At the r²SCAN level, a Hf-on-Al substitution in V2AlC (vanadium aluminum carbide) in P63/mmc, hexagonal shows a local magnetic moment on Hf of 0 μB, a relaxation volume ΔV_rel of 6.9 Å^3, a shortest hafnium-vanadium distance of 2.78 Å and a shortest hafnium-aluminum distance of 2.91 Å.